Cl<sub>2</sub>CuLi<sub>4</sub>N in Immm | HSE | calculated direct gap E<sub>g</sub>,dir 2.530 eV
Al<sub>5</sub>As<sub>3</sub>Sb<sub>2</sub> in Cm | WC | calculated direct gap E<sub>g</sub>,dir 1.231 eV